Calculations on C₁₂H₁₄N₄O₆Zn (P-1, triclinic) (at 0.5 GPa) with r²SCAN+D3(BJ) yield a computed bandgap energy of 2.68 eV.

Calculations on TiW₂Al₂ (P4/mbm, tetragonal) with HSE12 yield a computed bandgap energy of 0.00 eV.

With PBEsol, we obtain for AgC₅N₆H₃ (P2₁/c, monoclinic) (+2.4% [001] uniaxial strain) a computed bandgap energy of 1.33 eV.

Calculations on CsH₅P₂O₈ (P-1, triclinic) (under biaxial strain of +3% in the (100) plane) with PBEsol yield a computed bandgap energy of 5.45 eV.